Computed values

According to r²SCAN on r²SCAN+rVV10 geometries, a surface O atom (bonded to 4 Y; 1.9 Å below the surface's top heavy atom; one of 14 alike) of F-terminated bixbyite Y2O3(111) (9.3 F nm⁻²) (remark: one of several forms of this termination) has a ground-state q_Bader(O) of -1.45 e, a Bader charge on O in the core-hole state, including the charge of the hole of -0.86 e and an initial-state O 1s CLS range over like atoms (max − min) of 0.79 eV.
According to scalar-relativistic MP2, an isolated pair of neutral O and Au atoms (lowest electronic state found, classical scattering by the repulsive part of the potential, by centre-of-mass energy) (remark: not checked against measurements) has a momentum-transport cross section for collisions at 100 eV of 2.99 Å², a momentum-transport cross section for collisions at 300 eV of 1.85 Å², a momentum-transport cross section for collisions at 1000 eV of 0.973 Å² and a momentum-transport cross section for collisions at 3000 eV of 0.473 Å².
At the optB88-vdW//rev-vdW-DF2 level, the reaction SiI2OC(CH3)(CHC(CH3)(O))* → SiIOC(CH3)(CHC(CH3)(O))* + I* on Co/Si-terminated CoSi(100) (remark: not checked against measurements; an adsorbate has partly split; close to its periodic image, so may depend on the cell's size) shows a reaction energy with each species adsorbed separately of -0.26 eV.
According to r2SCAN meta-GGA, an H atom (of a hydroxyl; nearest O at 0.966 and 2.55 Å; its O has Zn at 1.99 Å (which has 4 O), Zn at 2.02 Å (4 O), Zn at 2.14 Å (4 O)) at interstitial H (charge -1; as a hydroxyl; nearest metals Zn at 2.5 Å, Zn at 2.5 Å, Zn at 2.5 Å, Ga at 3.2 Å and Ga at 3.2 Å) in amorphous In-Ga-Zn oxide (In:Ga:Zn = 1:2:1) (remark: such values missed their lab check, which had only other elements; a learned potential made the glass; metals trap two of the electrons, and in HSE06 such forms are almost never as stable as charge +1; includes a lasting rearrangement of the glass) has a C_Q(²H) of 0.301 MHz and a quadrupolar asymmetry of 0.02.
According to GGA-PBEsol, wurtzite Al0.67Sc0.33N containing 16.7 at.% boron relative to total cations (stress-free, one quasi-random Al24Sc16B8N48 cell, single domain) (remark: not checked against measurements) has a C11 of 277 GPa, a C12 of 149 GPa, a C13 of 125 GPa, a C33 of 183 GPa and a C44 of 92 GPa.
At the ωB97X-D3(BJ) level, an intermediate in the gas-phase exchange of ligands between HfCl4 and AlI3 to give HfCl3I and AlClI2 (singlet, with both the old and the new bonds) shows a separation of the aluminum and chlorine atoms between which the reaction forms a bond of 2.22 Å and a MBO(Al–Cl) for the bond formed during the reaction of 0.77.
At the r²SCAN ΔSCF level, the hydrogen–carbon complex (H_i–C_Si) in 4H-SiC (4H polytype, charge +1, on the Si site with 4 C at 1.88 to 1.89 Å, atom: C with 1 H at 1.09 Å and 3 Si at 1.85 to 1.86 Å, 1.1 Å from the defect) (remark: such values missed their lab check; it made C-H's shift too negative) shows a C 1s binding energy shift with respect to the corresponding site in the pristine bulk of 0.15 eV and a C 1s core-level binding energy shift relative to the average over C sites in the perfect crystal of 0.12 eV.
At the rev-vdW-DF2 level, the transition state for diffusion of H into the Rh(110) surface (1.6 H atoms/nm², between its most stable site up to 2.15 Å deep and that 2.15 to 4.3 Å deep) shows a largest atomic displacement in the host lattice of 0.14 Å and an elastic strain energy stored in the host lattice of 0.30 eV.
At the harmonic transition-state theory on optB88-vdW//rev-vdW-DF2 level, the reaction MoO2Cl2* → MoOCl2* + O* on Mo(110) precovered with 23.2 B per nm² (1.12 nm² cell) (remark: the same calculation in rev-vdW-DF2 missed its lab check on clean surfaces' barriers; may be too fast, as any rise to the separated fragments isn't counted) shows a log10 kf(200 °C) in s⁻¹ of 7.5, a log10 kf(300 °C) in s⁻¹ of 8.3, a log10 kf(400 °C) in s⁻¹ of 8.9 and a log10 of the probability of reaction per surface impingement from the gas at 300 °C of 0.0.
At the r2SCAN meta-GGA level, interstitial magnesium in zircon (ZrSiO4) (in the lowest form on its migration path) (remark: not checked against measurements) shows a relaxation volume ΔV_rel of the +2 charge state, Fermi energy at the valence band edge of 8.7 Å³ and a relaxation volume at charge +2, Fermi level at the bottom of the conduction band of 17.5 Å³.
According to transition-state theory on ωB97M-V//r²SCAN+rVV10, HfCl4 adsorbed on a full inhibitor layer of butyltrihydroxysilane (bound by Si(nBu)(OH)3 + H* → SiC4H11O2* + H2O; 2.8 per nm²), less one molecule per cell, on a-SiO2 slab with 4.1 surface OH per nm² (1.45 nm² cell) (remark: not checked against measurements; one patch of a glass that a learned potential made; the slab has a lower form; with estimated vibrations) has an Arrhenius activation energy for molecular desorption (250 °C) of 1.81 eV, a log10[k_des,mol (s⁻¹)] at 150 °C of -3.1, a log10[k_des,mol (s⁻¹)] at 250 °C of 1.1 and a log10[k_des,mol (s⁻¹)] at 350 °C of 3.8.
According to CCSD(T)//PBE0-D3(BJ), the gas-phase reaction In(NEtMe)3 + NH3 → In(NH2)(NEtMe)2 + HNEtMe (remark: not checked against measurements; the saddle lies below the separated products; the reactants first form a complex; the barrier from the reactants' complex may be much higher) has a ΔH^‡ at 298 K for one step, referenced to isolated reactants of -30.2 kJ/mol.